1. Rh (rhodium) (Fm-3m), substitutional Sn (Rh site) at the 1/2⟨110⟩ dislocation of edge character, Burgers vector 1/2⟨110⟩, line along ⟨112⟩, glide plane (111), one defect per 9.3 Å of line: RPBE on PBEsol geometries (remark: the same calculation in r2SCAN missed its lab check in other metals) binding energy to the dislocation (positive if they attract) 0.59 eV
2. amorphous HfO2 film on amorphous InGaZn4O7, O atom (bonded to 3 Hf at 2.08 to 2.22 Å; 3.9 Å from the defect's centre; 1.7 Å into the amorphous HfO2 from the interface) at an O vacancy with 2 N in place of 2 O beside it (charge 0; 1.1 Å into the amorphous InGaZn4O7 from the interface) in a stack: HSE06 ΔSCF (remark: atoms' shifts narrowly missed their lab check; one small model of the interface; includes a wider rearrangement of the stack; includes this model's interface dipole) core-level O 1s binding-energy shift (relative to the mean line inside the amorphous InGaZn4O7 without the defect) -0.72 eV